Calculated properties

r2SCAN+rVV10 predicts that a top Ga atom (originally bonded to 5 F) carrying 2 CF3COO (the surface has 2 F fewer) on GaF3(01-12) at its fivefold site (2.01 nm² cell) (remark: a state may be metastable) has a Bader charge of the Ga atom of 2.20 e, a total Bader charge of the ligands of -1.32 e, an outward displacement of the Ga atom of 0.23 Å, a length of the Ga atom's shortest bond to the surface of 1.86 Å and a number of the Ga atom's remaining bonds to the surface of 4.

r2SCAN+rVV10 gives a top Ga atom (originally bonded to 3 N and 3 F) carrying 2 hfac (the surface has 2 F fewer) on GaN(0001) with 0.75 ML F (relative to top-layer Ga) (simulation cell with a 1.40 nm² cross-section parallel to the surface) (remark: a state may be metastable; crowded by its periodic images; the polar slab has an unscreened field) a Bader charge of the Ga atom of 2.17 e, a total Bader charge of the ligands of -1.33 e, an outward displacement of the Ga atom of 2.78 Å, a length of the Ga atom's shortest bond to the surface of 1.94 Å and a number of the Ga atom's remaining bonds to the surface of 3.